Calculated properties

[PBE] CaRu2ZrO6 in R32: mean atomic volume = 11.3 Å³ per atom
[PBE] NbVSi4 in P2, #3: mean atomic volume = 13.9 Å³ per atom
[PBEsol] BaCoNiAs2 in I-4m2: a = 3.965 Å, unit-cell parameter c = 12.26 Å, D_calc = 6.979 g/cc, mean nearest-neighbor separation = 2.527 Å
[MACE-MPA-0 (machine-learned potential)] ordered Zr0.5Ti0.5Si in Cmmm, #65: ΔH_f = -0.54 eV atom⁻¹
[PET-MAD-S 1.6 (machine-learned potential)] Cd5Ga3 in Pmmm, +3% biaxial strain in the (010) plane: mean atomic volume = 20.9 Å³ per atom
[PBE0@PBE] ordered Sn0.5Ge0.5S, free-standing 2D crystal: electron affinity χ = 3.33 eV
[RPBE] CdSnPSb in R3m: calculated E_g = 0.00 eV
[HSE06] ScAlO3 in Cm, #8, -1.6% uniaxial strain along [100]: calculated E_g = 4.95 eV